Computed values

r²SCAN predicts that orthorhombic WFe6Al5 intermetallic in Cmmm, #65 has a mean Bader charge on tungsten atoms of 0.05 e, a mean Bader charge on iron atoms of -1.47 e and a mean Bader charge on aluminum atoms of 1.76 e.